DFT results

Task: estimate the RPBE on rescaled rev-vdW-DF2 geometries result for Sb in place of one W atom 4.6 Å below the W(100) surface (remark: the same calculation in rev-vdW-DF2 missed its lab check on pure metals).
Answer: substitution energy of Sb for W (Sb referenced to gas-phase SbH<sub>3</sub> minus 3/2 H<sub>2</sub>, W to solid W) 1.59 eV

Q: What does B3LYP-D4/C-PCM give for the aqueous Si-N bond-breaking etch reaction between two HF molecules and the Si(NH<sub>2</sub>)<sub>2</sub>(OH)-NHSiH<sub>3</sub> cluster model of SiN_x (associative reaction path, 1 M etchant as a preformed complex, 3 added explicit waters) (remark: this method missed its lab check; probably overstates the barrier, as another protonated group would leave first; ωB97M-V's Si-N barriers are far below those from measured etch rates)?
A: The Gibbs free energy at 25 °C of the upper point relative to the lower point (points taken from the ωB97M-V barrier) is 49.7 kJ/mol.

Task: estimate the r2SCAN+rVV10 result for Sm-doped monoclinic Hf<sub>0.5</sub>Zr<sub>0.5</sub>O<sub>2</sub> (P21/c) with Sm on 12.5% of cation sites and charge-compensating vacancies on 3.12% of O sites (no applied stress, one SQS realization with cell contents Hf<sub>14</sub>Zr<sub>14</sub>Sm<sub>4</sub>O<sub>62</sub>) (remark: not checked against measurements).
Answer: average ion-clamped dielectric constant ε<sub>∞</sub> 4.63

Task: estimate the rev-vdW-DF2 result for Mo((CH3)3CN)2(N(CH3)2) adsorbed on Mo(111).
Answer: minimum Mo(ads)-Mo(surf) bond distance 2.60 Å, minimum adsorbate–surface N–Mo distance 2.00 Å, longest C–C bond in the adsorbed species 1.54 Å, length of the longest Mo-N bond within the adsorbed species 2.17 Å and length of the longest C-N bond within the adsorbed species 1.50 Å

Task: estimate the DD-PBE0 result for amorphous indium gallium oxide (In:Ga = 1:1 in atomic ratio) with interstitial oxygen (at a site where it rests at charge 0 as a peroxide ion, with O bonded to Ga at 1.97 Å, In at 2.23 Å, In at 2.53 Å, and O bonded to Ga at 1.85 Å, In at 2.34 Å, Fermi level at the conduction band minimum, against ½O2) (remark: a learned potential made the glass; not checked against measurements, and a related check on crystals missed; a single hole may be bound too weakly; one site in one model).
Answer: energy of formation for charge state -1 0.31 eV

Task: estimate the hybrid DFT (HSE06) result for Ti<sub>8</sub>C<sub>5</sub> (R-3m) (crystal structure from r2SCAN).
Answer: ρλ along the a axis at constant λ 33.4 ×10⁻¹⁶ Ω m², product of bulk resistivity and electron mean free path for current along c, with constant mean free path 39.2 ×10⁻¹⁶ Ω m² and resistivity-mean free path product ρλ in the constant-λ approximation (from the orientationally averaged conductivity) 35.2 ×10⁻¹⁶ Ω m²

Q: What does B2GP-PLYP-D3(BJ)//ωB97X-D3(BJ) give for the gas-phase dissociative electron attachment e⁻ + CuCp(OH) → CuCp + OH⁻ (remark: not checked against measurements; the double hybrid and the other functionals disagree)?
A: The thermodynamic threshold (T = 0 K) is 0.43 eV.

Task: estimate the RPBE//rev-vdW-DF2 result for chain-C6 adsorbed on Si-terminated PtSi(011) (axes b < a < c) (chain-C6: a chain of bare carbon atoms) (remark: the same calculation in rev-vdW-DF2 missed its lab check).
Answer: formation energy with CH<sub>4</sub>(g) and H<sub>2</sub>(g) as reference states 12.95 eV

Task: estimate the RPBE//r2SCAN+rVV10 result for the etch step *ReBr + *Br → ReBr2(g) (the Re is an adatom, and takes Br from the terrace) on Re(0001) with its terrace covered by 3.8 Br per nm² (in-plane supercell area: 1.05 nm2) (remark: not checked against measurements; a higher saddle may lie on the way).
Answer: kinetic barrier 0.39 eV and backward barrier from the adsorbed product state 0.09 eV

Task: estimate the hybrid DFT (HSE06) result for wurtzite-structure AlN with 16.7% of its cation sites occupied by Nd (zero stress, single Al<sub>40</sub>Nd<sub>8</sub>N<sub>48</sub> SQS, monodomain state) (remark: not checked against measurements).
Answer: second-order elastic constant C11 301 GPa, second-order elastic constant C12 133 GPa, second-order elastic constant C13 110 GPa, second-order elastic constant C33 305 GPa and second-order elastic constant C44 86 GPa

Q: What does r2SCAN-D4/SMD//B3LYP-D4 give for the aqueous cleavage of the Si-Sb bond of SiH2(OH)-SbH2 (a cluster model of antimony-doped silicon) by F⁻ (3 further explicit waters, etchant at 1 mol/L, associative path) (remark: this method missed its lab check; the change with temperature is unreliable)?
A: The log10 of the per-bond transition state theory rate in s⁻¹ at 80 °C in 1 M etchant is 5.1.

Q: What does harmonic transition-state theory on r2SCAN+rVV10//rev-vdW-DF2 give for the reaction Mo(NH)(CO)* → MoN(CO)* + H* on Mo/N-terminated β-Mo2N(001) (remark: the same calculation in rev-vdW-DF2 missed its lab check on barriers)?
A: The log10 of the forward rate constant in s⁻¹ at 200 °C is 0.6, the log10 of the forward rate constant in s⁻¹ at 300 °C is 2.8, the log10 of the forward rate constant in s⁻¹ at 400 °C is 4.4 and the log10 of the reverse rate constant in s⁻¹ at 300 °C, per site at unit coverages is 4.3.